Q: What does r2SCAN+rVV10//rev-vdW-DF2 give for an adlayer of NO on Mo(321) (1.11 nm² cell) (remark: the surface itself rearranges)?
A: The mean adsorption energy per adsorbate (negative if bound) (11.7 per nm²) is -3.41 eV.